Calculated properties

Formula	Case	Functional	Remark	Lower-bound log₁₀ uptake-rate ratio, oxidised W/HfO2, at 150 °C	Upper limit of log10 of the uptake rate on oxidised W over that on HfO2 at 150 °C
native tungsten oxide, modeled as amorphous WO3 with 4.1 OH groups per nm², relative to amorphous HfO2 with 6.7 OH groups per nm²	initial uptake of tetrakis(dimethylamido)hafnium after the inhibitor trimethoxy(propyl)silane (100 Pa; a layer with a one-molecule gap in each cell wherever it stays), at 10 Pa precursor	transition-state theory on r²SCAN+rVV10 (no better than guessing on published processes)	this method missed its lab check on sticking probabilities; first steps on ideal surfaces, not a film's selectivity; one patch of a glass that a learned potential made; the limits are for a further step that takes 1 s or no time; this approach missed its lab check on selectivity; uptake on oxidised W is rough	2.2	9.7